Formula & Space group & Functional & Result \\
\hline
MgPoO3 & Pnma & r²SCAN & nearest-neighbour bond length d(Po–O) 2.05 angstrom; nearest-neighbour bond length d(Mg–O) 2.07 angstrom \\
Mg2Ti4O9 & P-3c1 & r²SCAN+U & nearest-neighbour bond length d(Ti–O) 1.95 angstrom; nearest-neighbour bond length d(Mg–O) 2.04 angstrom \\
Ba8Pt2AuIn & P2/m & r²SCAN & ρλ product along the least favorable axis 64.4 ×10⁻¹⁶ Ω m² \\
monoclinic C7H16ClNO4 & #4 & HSE & theoretical lowest direct bandgap 7.33 eV; theoretical Eg^SOC 7.25 eV \\
monoclinic La4Al & #12 & r²SCAN & volume dependence of the magnetic moment, ∂ln m/∂ln V 3.23; hydrostatic bulk modulus 27.0 GPa \\
SrAg2FeF8 & P2/m & r²SCAN+U & 4d orbital population per Ag atom (occupied states) 9.6; centre of gravity of the occupied Ag 4d states with respect to the top of the valence band -1.59 eV; 3d orbital population per Fe atom (occupied states) 5.5; centre of gravity of the occupied Fe 3d states with respect to the top of the valence band -6.26 eV; 2p orbital population per F atom (occupied states) 5.7; centre of gravity of the occupied F 2p states with respect to the top of the valence band -3.45 eV \\
C36H38N4O2 & C2 & r²SCAN+rVV10 shifted to the HSE06 gap & absorption threshold for vertical transitions at α = 1 μm⁻¹ 3.45 eV; theoretical absorption threshold measured from the band-gap energy 0.03 eV; absorption threshold for vertical transitions at α = 10 μm⁻¹ 3.50 eV; absorption coefficient at 589 nm from direct transitions 0.00 per μm; ideal PCE at 0.5 μm absorber thickness (direct transitions only) 1.4 % \\
tetragonal DyAu2Si2 & #139 & r²SCAN & plasma frequency 5.00 eV; rms electron group velocity at EF 8.43 ×10⁵ m/s; figure of merit ρ0λ 17.4 ×10⁻¹⁶ Ω m²; plasma frequency along the direction where it is lowest 4.83 eV; ωp,max 5.09 eV; best-axis ρλ 16.1 ×10⁻¹⁶ Ω m² \\
trigonal GeSiSe3 & #162 & r²SCAN+rVV10 & mean Bader atomic volume of germanium 16.2 Å³; mean Bader atomic volume of silicon 10.4 Å³; mean Bader atomic volume of selenium 30.0 Å³ \\
tetragonal CaRuIrC2 & #119 & r²SCAN & unscreened free-carrier plasma energy ħω_p 3.87 eV; smallest principal value of unscreened ħω_p 3.64 eV; lowest plasmon excitation energy 13.18 eV; absorptance averaged over the solar spectrum in the opaque limit 58 %; visible light transmission (VLT) through a 10 nm film 34 %; spectral extent of optical hyperbolicity 0.00 eV \\
InP3 & R-3m & r²SCAN & ε2^inter(0.5 eV) 1.6; ε2^inter(0.75 eV) 0.54; ε2^inter(1 eV) 1.0; ε2^inter(1.25 eV) 4.1; ε2^inter(1.5 eV) 4.5; ε2^inter(2 eV) 19 \\
rhombohedral Sr4TeS3 & #166 & HSE & theoretical lowest direct bandgap 2.90 eV; theoretical Eg^SOC 1.98 eV; theoretical direct band gap with SOC 2.84 eV \\